Relaxed structures from a DFT study of Ti2AlC (P63/mmc); MAX-phase structure, in tension along [2-1-10]

They can include metastable forms, forms that only their symmetry keeps from distorting, and reference structures, such as a clean host or a free molecule. Many lattices were held, and may come from another functional.

The crystal (Ti2AlC), relaxed in r2SCAN with its tensile strain held at 1% and its other strains free:
{"group": "Cmcm", "cell": {"a": 3.085, "b": 5.282, "c": 13.688}, "sites": [["Al", "4c", 0, 0.1688, 0.75], ["C", "4b", 0, 0.5, 0], ["Ti", "8f", 0, 0.1664, 0.0834]]}

The crystal (Ti2AlC), relaxed in r2SCAN with its tensile strain held at 2.5% and its other strains free:
{"group": "Cmcm", "cell": {"a": 3.131, "b": 5.268, "c": 13.653}, "sites": [["Al", "4c", 0, 0.3281, 0.75], ["C", "4a", 0, 0, 0], ["Ti", "8f", 0, 0.3339, 0.0833]]}

The crystal (Ti2AlC), relaxed in r2SCAN with its tensile strain held at 5% and its other strains free:
{"group": "Cmcm", "cell": {"a": 3.207, "b": 5.247, "c": 13.595}, "sites": [["Al", "4c", 0, 0.3229, 0.25], ["C", "4a", 0, 0, 0], ["Ti", "8f", 0, 0.3342, 0.5832]]}

The crystal (Ti2AlC), relaxed in r2SCAN with its tensile strain held at 7.5% and its other strains free:
{"group": "Cmcm", "cell": {"a": 3.284, "b": 5.225, "c": 13.539}, "sites": [["Al", "4c", 0, 0.318, 0.75], ["C", "4a", 0, 0, 0], ["Ti", "8f", 0, 0.3345, 0.0831]]}

The crystal (Ti2AlC), relaxed in r2SCAN with its tensile strain held at 10% and its other strains free:
{"group": "Cmcm", "cell": {"a": 3.36, "b": 5.205, "c": 13.478}, "sites": [["Al", "4c", 0, 0.1867, 0.25], ["C", "4b", 0, 0.5, 0], ["Ti", "8f", 0, 0.1655, 0.5831]]}

The crystal (Ti2AlC), relaxed in r2SCAN with its tensile strain held at 12.5% and its other strains free:
{"group": "Cmcm", "cell": {"a": 3.436, "b": 5.179, "c": 13.425}, "sites": [["Al", "4c", 0, 0.3073, 0.25], ["C", "4a", 0, 0, 0], ["Ti", "8f", 0, 0.3347, 0.5831]]}

The crystal (Ti2AlC), relaxed in r2SCAN with its tensile strain held at 15% and its other strains free:
{"group": "Cmcm", "cell": {"a": 3.513, "b": 5.154, "c": 13.357}, "sites": [["Al", "4c", 0, 0.302, 0.25], ["C", "4a", 0, 0, 0], ["Ti", "8f", 0, 0.3347, 0.5834]]}

The crystal (Ti2AlC), relaxed in r2SCAN with its tensile strain held at 17.5% and its other strains free:
{"group": "Cmcm", "cell": {"a": 3.589, "b": 5.124, "c": 13.303}, "sites": [["Al", "4c", 0, 0.2946, 0.25], ["C", "4a", 0, 0, 0], ["Ti", "8f", 0, 0.3348, 0.5836]]}

The crystal (Ti2AlC), relaxed in r2SCAN with its tensile strain held at 22.5% and its other strains free:
{"group": "Cmcm", "cell": {"a": 3.742, "b": 4.88, "c": 13.174}, "sites": [["Al", "4c", 0, 0.2832, 0.75], ["C", "4b", 0, 0.5, 0], ["Ti", "8f", 0, 0.1603, 0.0861]]}

The crystal (Ti2AlC), relaxed in r2SCAN with its tensile strain held at 21.25% and its other strains free:
{"group": "Cmcm", "cell": {"a": 3.704, "b": 5.026, "c": 13.207}, "sites": [["Al", "4c", 0, 0.2676, 0.75], ["C", "4a", 0, 0, 0], ["Ti", "8f", 0, 0.3361, 0.0846]]}

The crystal (Ti2AlC), relaxed in r2SCAN with its tensile strain held at 20% and its other strains free:
{"group": "Cmcm", "cell": {"a": 3.666, "b": 5.073, "c": 13.24}, "sites": [["Al", "4c", 0, 0.2816, 0.25], ["C", "4a", 0, 0, 0], ["Ti", "8f", 0, 0.3354, 0.5841]]}

The crystal (Ti2AlC), relaxed in PBEsol with its tensile strain held at 1% and its other strains free:
{"group": "Cmcm", "cell": {"a": 3.069, "b": 5.253, "c": 13.614}, "sites": [["Al", "4c", 0, 0.169, 0.25], ["C", "4b", 0, 0.5, 0], ["Ti", "8f", 0, 0.1663, 0.5832]]}

The crystal (Ti2AlC), relaxed in PBEsol with its tensile strain held at 2.5% and its other strains free:
{"group": "Cmcm", "cell": {"a": 3.114, "b": 5.239, "c": 13.576}, "sites": [["Al", "4c", 0, 0.3276, 0.75], ["C", "4a", 0, 0, 0], ["Ti", "8f", 0, 0.3342, 0.0831]]}

The crystal (Ti2AlC), relaxed in PBEsol with its tensile strain held at 5% and its other strains free:
{"group": "Cmcm", "cell": {"a": 3.19, "b": 5.218, "c": 13.518}, "sites": [["Al", "4c", 0, 0.1775, 0.25], ["C", "4b", 0, 0.5, 0], ["Ti", "8f", 0, 0.1651, 0.5829]]}

The crystal (Ti2AlC), relaxed in PBEsol with its tensile strain held at 7.5% and its other strains free:
{"group": "Cmcm", "cell": {"a": 3.266, "b": 5.197, "c": 13.452}, "sites": [["Al", "4c", 0, 0.317, 0.75], ["C", "4a", 0, 0, 0], ["Ti", "8f", 0, 0.3354, 0.0829]]}

The crystal (Ti2AlC), relaxed in PBEsol with its tensile strain held at 10% and its other strains free:
{"group": "Cmcm", "cell": {"a": 3.342, "b": 5.174, "c": 13.4}, "sites": [["Al", "4c", 0, 0.3114, 0.25], ["C", "4a", 0, 0, 0], ["Ti", "8f", 0, 0.336, 0.5827]]}

The crystal (Ti2AlC), relaxed in PBEsol with its tensile strain held at 12.5% and its other strains free:
{"group": "Cmcm", "cell": {"a": 3.418, "b": 5.151, "c": 13.328}, "sites": [["Al", "4c", 0, 0.3061, 0.75], ["C", "4a", 0, 0, 0], ["Ti", "8f", 0, 0.3365, 0.0828]]}

The crystal (Ti2AlC), relaxed in PBEsol with its tensile strain held at 15% and its other strains free:
{"group": "Cmcm", "cell": {"a": 3.494, "b": 5.123, "c": 13.276}, "sites": [["Al", "4c", 0, 0.2988, 0.25], ["C", "4a", 0, 0, 0], ["Ti", "8f", 0, 0.3369, 0.5828]]}

The crystal (Ti2AlC), relaxed in PBEsol with its tensile strain held at 17.5% and its other strains free:
{"group": "Cmcm", "cell": {"a": 3.57, "b": 5.086, "c": 13.206}, "sites": [["Al", "4c", 0, 0.2903, 0.75], ["C", "4a", 0, 0, 0], ["Ti", "8f", 0, 0.3375, 0.0831]]}

The crystal (Ti2AlC), relaxed in PBEsol with its tensile strain held at 22.5% and its other strains free:
{"group": "Cmcm", "cell": {"a": 3.722, "b": 4.75, "c": 13.071}, "sites": [["Al", "4c", 0, 0.1405, 0.75], ["C", "4a", 0, 0, 0], ["Ti", "8f", 0, 0.3475, 0.0861]]}

The crystal (Ti2AlC), relaxed in PBEsol with its tensile strain held at 21.25% and its other strains free:
{"group": "Cmcm", "cell": {"a": 3.684, "b": 4.933, "c": 13.102}, "sites": [["Al", "4c", 0, 0.2404, 0.75], ["C", "4a", 0, 0, 0], ["Ti", "8f", 0, 0.3414, 0.0845]]}

The crystal (Ti2AlC), relaxed in PBEsol with its tensile strain held at 19.11% and its other strains free:
{"group": "Cmcm", "cell": {"a": 3.619, "b": 5.028, "c": 13.167}, "sites": [["Al", "4c", 0, 0.228, 0.25], ["C", "4b", 0, 0.5, 0], ["Ti", "8f", 0, 0.161, 0.5835]]}

The crystal (Ti2AlC), relaxed in PBEsol with its tensile strain held at 20% and its other strains free:
{"group": "Cmcm", "cell": {"a": 3.646, "b": 4.998, "c": 13.142}, "sites": [["Al", "4c", 0, 0.2632, 0.25], ["C", "4a", 0, 0, 0], ["Ti", "8f", 0, 0.3397, 0.5838]]}

The crystal (Ti2AlC), relaxed in RPBE with its tensile strain held at 1% and its other strains free:
{"group": "Cmcm", "cell": {"a": 3.116, "b": 5.335, "c": 13.814}, "sites": [["Al", "4c", 0, 0.3313, 0.25], ["C", "4a", 0, 0, 0], ["Ti", "8f", 0, 0.3336, 0.5831]]}

The crystal (Ti2AlC), relaxed in RPBE with its tensile strain held at 2.5% and its other strains free:
{"group": "Cmcm", "cell": {"a": 3.162, "b": 5.321, "c": 13.777}, "sites": [["Al", "4c", 0, 0.1718, 0.75], ["C", "4b", 0, 0.5, 0], ["Ti", "8f", 0, 0.166, 0.0829]]}

The crystal (Ti2AlC), relaxed in RPBE with its tensile strain held at 5% and its other strains free:
{"group": "Cmcm", "cell": {"a": 3.24, "b": 5.299, "c": 13.719}, "sites": [["Al", "4c", 0, 0.3236, 0.25], ["C", "4a", 0, 0, 0], ["Ti", "8f", 0, 0.3343, 0.5828]]}

The crystal (Ti2AlC), relaxed in RPBE with its tensile strain held at 7.5% and its other strains free:
{"group": "Cmcm", "cell": {"a": 3.317, "b": 5.278, "c": 13.665}, "sites": [["Al", "4c", 0, 0.319, 0.25], ["C", "4a", 0, 0, 0], ["Ti", "8f", 0, 0.3345, 0.5827]]}

The crystal (Ti2AlC), relaxed in RPBE with its tensile strain held at 10% and its other strains free:
{"group": "Cmcm", "cell": {"a": 3.394, "b": 5.257, "c": 13.606}, "sites": [["Al", "4c", 0, 0.1859, 0.75], ["C", "4b", 0, 0.5, 0], ["Ti", "8f", 0, 0.1652, 0.0826]]}

The crystal (Ti2AlC), relaxed in RPBE with its tensile strain held at 12.5% and its other strains free:
{"group": "Cmcm", "cell": {"a": 3.471, "b": 5.233, "c": 13.551}, "sites": [["Al", "4c", 0, 0.3092, 0.25], ["C", "4a", 0, 0, 0], ["Ti", "8f", 0, 0.335, 0.5826]]}

The crystal (Ti2AlC), relaxed in RPBE with its tensile strain held at 15% and its other strains free:
{"group": "Cmcm", "cell": {"a": 3.548, "b": 5.207, "c": 13.49}, "sites": [["Al", "4c", 0, 0.1962, 0.75], ["C", "4b", 0, 0.5, 0], ["Ti", "8f", 0, 0.165, 0.0828]]}

The crystal (Ti2AlC), relaxed in RPBE with its tensile strain held at 17.5% and its other strains free:
{"group": "Cmcm", "cell": {"a": 3.625, "b": 5.177, "c": 13.439}, "sites": [["Al", "4c", 0, 0.2967, 0.75], ["C", "4a", 0, 0, 0], ["Ti", "8f", 0, 0.3351, 0.083]]}

The crystal (Ti2AlC), relaxed in RPBE with its tensile strain held at 22.5% and its other strains free:
{"group": "Cmcm", "cell": {"a": 3.78, "b": 4.997, "c": 13.306}, "sites": [["Al", "4c", 0, 0.2422, 0.25], ["C", "4a", 0, 0, 0], ["Ti", "8f", 0, 0.3383, 0.5849]]}

The crystal (Ti2AlC), relaxed in RPBE with its tensile strain held at 21.25% and its other strains free:
{"group": "Cmcm", "cell": {"a": 3.741, "b": 5.076, "c": 13.343}, "sites": [["Al", "4c", 0, 0.2682, 0.75], ["C", "4a", 0, 0, 0], ["Ti", "8f", 0, 0.3367, 0.084]]}

The crystal (Ti2AlC), relaxed in RPBE with its tensile strain held at 20% and its other strains free:
{"group": "Cmcm", "cell": {"a": 3.702, "b": 5.119, "c": 13.378}, "sites": [["Al", "4c", 0, 0.2813, 0.25], ["C", "4a", 0, 0, 0], ["Ti", "8f", 0, 0.3361, 0.5835]]}
